Simulation summary

r2SCAN predicts that a HfTiSb(210) slab [Pnma] has a WF of 3.9 eV. r2SCAN gives wurtz-stannite Ag₂CdGeS₄ a crystal density of 4.77 g/cm3, an energy relative to competing phases of -10 meV per atom and a cohesive energy of the solid of 3.24 eV/atom. In the lab, it shows a density of 4.8334 g/cm³ (orthorhombic, Pmn2_1, X-ray density). r²SCAN+rVV10 gives chalcopyrite MgSiAs2 [I-42d] a κ_L along the highest-κ direction at 300 K (r2SCAN, BTE) of 19.82 W m-1 K-1. r²SCAN0 gives beta-gallium oxide a calculated bandgap energy of 5.6 eV. Measurements on it find a band gap of 4.98 eV. r2SCAN predicts that Ca₂ZnO₃ [Cmc2₁] has a calculated minimum direct band gap of 3.16 eV. r2SCAN predicts that Sr₇Pb₃N₂ [Cmmm] has a net magnetization of 0.0 μ_B/atom. LDA against the same mixture relaxed again predicts that Zr₂Co₃Ga [P6₃/mmc] (compare: mixture) has a formation energy with respect to competing phases (LDA) of -72 meV per atom. r²SCAN, without spin-orbit coupling, over all directions gives GaSbSe₃ [Pnma] a CBM effective mass of 0.60 m_e. r2SCAN gives Na2MgSiO4 [Pc] a shear modulus of elasticity of 38 GPa and an E of 98 GPa. DD-r²SCANH with spin-orbit coupling gives silver metasilicate (Ag₂SiO₃) [P2₁2₁2₁] a calculated bandgap energy of 2.9 eV. r²SCAN+rVV10 predicts that an Y₂Bi₂O(201) slab [C2/m] has a γ_surf of 0.8 J m⁻². r²SCAN+rVV10 gives wurtzite ZnTe [P63mc] a crystal density of 5.70 g/cm3, an energy relative to competing phases of 6 meV per atom and a cohesive energy of the solid of 2.62 eV/atom. Experiment gives ZnTe (F-43m) a cohesive energy of 107 kcal/mol. Experiment gives ZnTe (sphalerite type, F-43m) a density of 5.641 g/cm³ (298 K, X-ray diffraction).